Calculated properties

Cr3O8 (P-3) (double counting: following, bands: r2scan, kelvin: 600) was studied in r²SCAN+DMFT at 600 K, where its share of the density of states projected onto magnetic ions at the poorer edge of that gap equals 0.00 %. UFe2O6 (P-31m) was studied in DFT-r2SCAN, where its D_calc equals 7.19 g/cm3, its energy relative to competing phases equals 44 meV/atom and its E_coh equals 5.87 eV/atom. The (001) surface of Ba3RhNb4O15 (P4/mbm) was studied in DFT-r2SCAN, where its surface energy per unit area equals 1.03 J/m2. AlMgSr2N3 (P41) was studied in DFT-r2SCAN, where its D_calc equals 4.27 g/cm3, its energy relative to competing phases equals 26 meV/atom and its E_coh equals 4.39 eV/atom. The (110) surface of Mg2ZnTe3 (Cmc21) was studied in DFT-r2SCAN, where its surface energy per unit area equals 0.30 J/m2. Within r²SCAN+rVV10, VCrAgSe4 (P4122) is found to have a mean atomic volume of 21.4 Å3/atom. Within DFT-r2SCAN, Li2Si3S (R3m) is found to have a net magnetization of 0.00 μB per atom. NiMgLa2O5 (I4/mmm) was studied in r²SCAN+U, where its enthalpy of formation equals -2.98 eV/atom. Ti3SrO4 (C2/m) was studied in r²SCAN+U, where its maximum atomic magnetic moment μ_max equals 0.82 Bohr magnetons and its saturation magnetisation μ_0M_s equals 0.00 T. Within DFT-r2SCAN, MoNbSrKO6 (Fddd) is found to have a mean atomic volume of 12.7 Å3/atom. Within r²SCAN+DMFT at 600 K, YMnO3 (P63cm) (double counting: following, kelvin: 600) is found to have a spectral weight on magnetic ions normalised to the total at the poorer edge of the DMFT energy gap, assigned 0 if there is no gap or a broad band sets it of 62 %. GaCuSc6C2 (Fm-3m) was studied in DFT-r2SCAN, where its mean atomic volume equals 17.9 Å3/atom. WCo3 (P-6m2) was studied in DFT-r2SCAN, where its D_calc equals 12.21 g/cm3, its energy relative to competing phases equals 305 meV/atom, its E_coh equals 5.23 eV/atom and its N(E_F) equals 0.93 per eV per atom. ScMnMgO4 (P212121) was studied in r²SCAN+U, where its D_calc equals 3.96 g/cm3 and its energy relative to competing phases equals 39 meV/atom. Within r²SCAN+rVV10, Zn3O5C (Pmn21) is found to have a net magnetization of 0.00 μB per atom. Within DFT-r2SCAN, Heusler MnCo2Si (210) is found to have a surface energy per unit area of 2.65 J/m2. Within r²SCAN+rVV10, V2In2Te5 (P3m1) is found to have a mean atomic volume of 29.0 Å3/atom. TaYSrBaO6 (P21) was studied in DFT-r2SCAN, where its net magnetization equals 0.00 μB per atom. Within DFT-r2SCAN, Cr3MnAl2 (P4mm) is found to have a maximum atomic magnetic moment μ_max of 3.32 Bohr magnetons, a saturation magnetisation μ_0M_s of 0.09 T and a spin polarization ratio at the Fermi energy (absolute value) of 5 %. Within r²SCAN+U, Mn2CoZnMgLiO8 (Cmc21) is found to have a D_calc of 4.85 g/cm3 and an energy relative to competing phases of 32 meV/atom. Within r²SCAN+U, V2Ti3O8 (P42/nnm) is found to have a compression modulus of 150 GPa. chalcopyrite zinc germanium arsenide (100) was studied in DFT-r2SCAN, where its surface energy per unit area equals 0.80 J/m2. Tc2TaO9 (P-3m1) (temperature: 300) was studied in PET-MAD, anharmonic (SCPH), static frequency at 300 K, on a structure that the potential relaxed and DFT didn't, where its static frequency of the lowest Γ-point optical phonon at 300 K from SCPH with a machine-learned potential equals 118 cm⁻¹. Within r²SCAN+rVV10, ZrSc2SiP2S12 (P-1) is found to have a D_calc of 2.50 g/cm3 and an E_coh of 4.62 eV/atom.